Simulation summary

With r2SCAN, we obtain for MgTe$_{3}$ (P-42$_{1}$m) (remark: without LO-TO splitting) a highest-frequency Γ mode without LO–TO splitting of 235 cm⁻¹.